Simulation summary

[BEEF-vdW] WMo2STe4Se in #8: calculated bandgap energy = 1.04 eV